An In atom (neighbours O at 2.10, 2.10, 2.13 and 2.17 Å; nearest metal In at 3.25 Å; 2.25 Å from the defect) with the most spin in its sphere at an O vacancy holding one H (charge 0; as H on metal; the missing O was bonded to 2 In and 2 Ga; nearest metals Ga at 2.0 Å, In at 2.1 Å, Ga at 2.2 Å, In at 2.2 Å and Zn at 3.4 Å) in a-InGaZnO (In:Ga:Zn = 2:3:1) was studied in HSE06 on r2SCAN geometries (remark: not checked against measurements; a learned potential made the glass; it may ionize in a larger cell; this method's Ga and In couplings were 30 to 70% too small in two measured radicals; the isotropic part lacks core polarization; this form is never the stable one in HSE06), where its isotropic ¹¹⁵In hyperfine coupling equals 4074 MHz, its principal ¹¹⁵In hyperfine value (smallest in size) equals 3995 MHz, its principal ¹¹⁵In hyperfine value (middle in size) equals 4000 MHz and its principal ¹¹⁵In hyperfine value (largest in size) equals 4226 MHz.

An In atom (neighbours O at 2.05, 2.06, 2.10, 2.21 and 2.22 Å; nearest metal Ga at 3.30 Å; 6.01 Å from the defect) at an O vacancy holding one H (charge 0; as H on metal; the missing O was bonded to 2 In and 1 Ga; nearest metals In at 2.0 Å, In at 2.1 Å, Ga at 2.2 Å, Ga at 3.4 Å and In at 3.5 Å) in amorphous InGaZnO4 (cooled at 270 K/ps) was studied in DFT (r2SCAN) (remark: not checked against measurements; a learned potential made the glass; the structure isn't a minimum in HSE06; this method's Ga and In couplings were 30 to 70% too small in two measured radicals; the isotropic part lacks core polarization; this form is never the stable one in HSE06), where its isotropic ¹¹⁵In hyperfine coupling equals 26.9 MHz, its principal ¹¹⁵In hyperfine value (smallest in size) equals 23.8 MHz, its principal ¹¹⁵In hyperfine value (middle in size) equals 24.7 MHz and its principal ¹¹⁵In hyperfine value (largest in size) equals 32.2 MHz.

Within HSE06 on r2SCAN geometries, an In atom (neighbours O at 2.04, 2.13, 2.13, 2.16 and 2.24 Å; H at 2.14 Å; nearest metal In at 3.05 Å; 2.14 Å from the defect) at an O vacancy holding one H (charge 0; as H on metal; the missing O was bonded to 3 In and 1 Ga; nearest metals Ga at 1.7 Å, In at 2.2 Å, In at 2.7 Å, In at 2.8 Å and Ga at 3.5 Å) in amorphous indium gallium oxide with an atomic In:Ga ratio of 1:1 (remark: not checked against measurements; a learned potential made the glass; this method's Ga and In couplings were 30 to 70% too small in two measured radicals; the isotropic part lacks core polarization; this form is never the stable one in HSE06) is found to have an isotropic ¹¹⁵In hyperfine coupling of 104 MHz, a principal ¹¹⁵In hyperfine value (smallest in size) of 97.0 MHz, a principal ¹¹⁵In hyperfine value (middle in size) of 97.0 MHz and a principal ¹¹⁵In hyperfine value (largest in size) of 119 MHz.

An In atom (neighbours O at 2.06, 2.07, 2.12, 2.16 and 2.17 Å; nearest metal In at 3.14 Å; 4.66 Å from the defect) at an O vacancy holding one H (charge 0; as H on metal; the missing O was bonded to 3 In and 1 Ga; nearest metals Ga at 1.8 Å, In at 2.3 Å, In at 2.5 Å, In at 2.8 Å and In at 3.5 Å) in amorphous In-Ga-Zn oxide (In:Ga:Zn = 10:1:1) was studied in LAK on r2SCAN geometries (remark: not checked against measurements; a learned potential made the glass; it may ionize in a larger cell; the isotropic part lacks core polarization; this form is never the stable one in HSE06), where its isotropic ¹¹⁵In hyperfine coupling equals 89.0 MHz, its principal ¹¹⁵In hyperfine value (smallest in size) equals 84.0 MHz, its principal ¹¹⁵In hyperfine value (middle in size) equals 85.0 MHz and its principal ¹¹⁵In hyperfine value (largest in size) equals 98.0 MHz.

An In atom (neighbours O at 2.02, 2.07, 2.10, 2.29 and 2.37 Å; nearest metal Zn at 2.78 Å; 2.72 Å from the defect) at an O vacancy with one H 3.6 Å away (charge 0; as H on metal; the missing O was bonded to 3 In; the metals nearest to the vacant site are In at 2.0 Å, In at 2.0 Å, In at 2.7 Å, In at 3.4 Å and In at 3.5 Å) in amorphous indium zinc oxide with an atomic In:Zn ratio of 2:1 was studied in HSE06 on r2SCAN geometries (remark: not checked against measurements; a learned potential made the glass; it may ionize in a larger cell; this method's Ga and In couplings were 30 to 70% too small in two measured radicals; the isotropic part lacks core polarization; this form is never the stable one in HSE06), where its isotropic ¹¹⁵In hyperfine coupling equals -36.3 MHz, its principal ¹¹⁵In hyperfine value (smallest in size) equals -21.7 MHz, its principal ¹¹⁵In hyperfine value (middle in size) equals -43.6 MHz and its principal ¹¹⁵In hyperfine value (largest in size) equals -43.7 MHz.

An In atom (neighbours O at 2.03, 2.04, 2.11, 2.24 and 2.44 Å; nearest metal In at 3.00 Å; 3.77 Å from the defect) at an O vacancy holding one H (charge 0; as H on metal; the missing O was bonded to 4 In; nearest metals In at 1.8 Å, In at 2.4 Å, In at 2.7 Å, In at 2.7 Å and Zn at 3.4 Å) in amorphous In-Zn oxide (In:Zn = 5:1) was studied in DFT (r2SCAN) (remark: not checked against measurements; a learned potential made the glass; it may ionize in a larger cell; this method's Ga and In couplings were 30 to 70% too small in two measured radicals; the isotropic part lacks core polarization; this form is never the stable one in HSE06), where its isotropic ¹¹⁵In hyperfine coupling equals 62.2 MHz, its principal ¹¹⁵In hyperfine value (smallest in size) equals 48.9 MHz, its principal ¹¹⁵In hyperfine value (middle in size) equals 53.6 MHz and its principal ¹¹⁵In hyperfine value (largest in size) equals 83.9 MHz.

An In atom (neighbours O at 2.10, 2.14, 2.15, 2.16 and 2.36 Å; nearest metal In at 3.23 Å; 3.93 Å from the defect) at an O vacancy with one H 3.6 Å away (charge 0; as H on metal; the missing O was bonded to 2 In and 2 Zn; the metals nearest to the vacant site are In at 1.9 Å, In at 2.2 Å, Zn at 2.3 Å, Zn at 2.5 Å and In at 3.5 Å) in a-InGaZnO (In:Ga:Zn = 1:1:4) was studied in LAK on r2SCAN geometries (remark: not checked against measurements; a learned potential made the glass; it may ionize in a larger cell; the isotropic part lacks core polarization; this form is never the stable one in HSE06), where its isotropic ¹¹⁵In hyperfine coupling equals 42.3 MHz, its principal ¹¹⁵In hyperfine value (smallest in size) equals 41.0 MHz, its principal ¹¹⁵In hyperfine value (middle in size) equals 41.2 MHz and its principal ¹¹⁵In hyperfine value (largest in size) equals 44.7 MHz.

Within DFT (r2SCAN), an In atom (neighbours O at 2.07, 2.07, 2.11, 2.16 and 2.23 Å; nearest metal In at 3.21 Å; 4.39 Å from the defect) at an O vacancy with one H 2.4 Å away (charge 0; as H on metal; the missing O was bonded to 3 In and 1 Ga; the metals nearest to the vacant site are Ga at 1.6 Å, In at 2.3 Å, In at 2.5 Å, In at 3.6 Å and Ga at 3.8 Å) in a-InGaZnO (In:Ga:Zn = 3:1:1) (remark: not checked against measurements; a learned potential made the glass; it may ionize in a larger cell; this method's Ga and In couplings were 30 to 70% too small in two measured radicals; the isotropic part lacks core polarization; this form is never the stable one in HSE06) is found to have an isotropic ¹¹⁵In hyperfine coupling of 156 MHz, a principal ¹¹⁵In hyperfine value (smallest in size) of 153 MHz, a principal ¹¹⁵In hyperfine value (middle in size) of 154 MHz and a principal ¹¹⁵In hyperfine value (largest in size) of 159 MHz.

Within DFT (r2SCAN), an In atom (neighbours O at 2.12, 2.14, 2.17, 2.23, 2.23 and 2.43 Å; nearest metal Ga at 3.13 Å; 4.7 Å from the defect) at an O vacancy (charge +1; the missing O was bonded to 2 In and 1 Ga; nearest metals Ga at 1.8 Å, In at 2.1 Å, In at 2.3 Å, In at 3.2 Å and Ga at 3.3 Å) in amorphous indium gallium oxide with an atomic In:Ga ratio of 2:1 (remark: not checked against measurements; a learned potential made the glass; the structure isn't a minimum in HSE06; it may ionize in a larger cell; this method's Ga and In couplings were 30 to 70% too small in two measured radicals; the isotropic part lacks core polarization; this form is never the stable one in HSE06) is found to have an isotropic ¹¹⁵In hyperfine coupling of 165 MHz, a principal ¹¹⁵In hyperfine value (smallest in size) of 163 MHz, a principal ¹¹⁵In hyperfine value (middle in size) of 164 MHz and a principal ¹¹⁵In hyperfine value (largest in size) of 169 MHz.

An In atom (neighbours O at 2.03, 2.06, 2.18, 2.19 and 2.58 Å; nearest metal In at 3.18 Å; 2.13 Å from the defect) at an O vacancy with one H 3.6 Å away (charge 0; as H on metal; the missing O was bonded to 1 In, 1 Ga and 1 Zn; the metals nearest to the vacant site are In at 1.9 Å, In at 2.0 Å, In at 2.1 Å, In at 3.3 Å and In at 3.8 Å) in a-InGaZnO (In:Ga:Zn = 2:1:2) was studied in DFT (r2SCAN) (remark: not checked against measurements; a learned potential made the glass; this method's Ga and In couplings were 30 to 70% too small in two measured radicals; the isotropic part lacks core polarization; this form is never the stable one in HSE06), where its isotropic ¹¹⁵In hyperfine coupling equals 199 MHz, its principal ¹¹⁵In hyperfine value (smallest in size) equals 188 MHz, its principal ¹¹⁵In hyperfine value (middle in size) equals 191 MHz and its principal ¹¹⁵In hyperfine value (largest in size) equals 218 MHz.